Simulation summary

Task: estimate the LDA result for a bilayer of H-MoSTe (S-Mo-Te from the bottom) in AbA AcA stacking (atomic planes listed from the bottom, A/B/C for anions and a/b/c for cations) (remark: not checked against measurements; rough, as the gap is nearly or fully closed).
Answer: energy relative to AbA BaB stacking 86.00 meV per unit cell, interlayer spacing between the facing atomic planes 3.780 Å and electrostatic potential step (vacuum above minus below) 2594.4 mV